Task: estimate the GGA-PBEsol result for MgSc3Ag2 (P4/mmm).
Answer: volume 20.4 Å³/atom

Task: estimate the GGA-PBEsol result for MgCdZnTe3 (Imm2).
Answer: volume 31.7 Å³/atom

Q: What does PET-OMAD-S (machine-learned potential) give for InGaN2 (R3m) (-1% biaxial strain in the (0001) plane)?
A: The volume is 13.2 Å³/atom.

Q: What does LDA give for BeHgS2 (Pmc21)?
A: The volume is 18.4 Å³/atom.

Q: What does vdW-DF-C09 give for Al2NP (R3m)?
A: The volume is 15.3 Å³/atom.

Q: What does LDA give for Pb3Sn3SeS5 (Cm)?
A: The volume is 25.3 Å³/atom.

Task: estimate the r²SCAN result for HfZrGe2 (Pm).
Answer: volume 18.4 Å³/atom

Q: What does GGA-PBEsol give for MgHfIr2 (Fm-3m)?
A: The volume is 15.8 Å³/atom.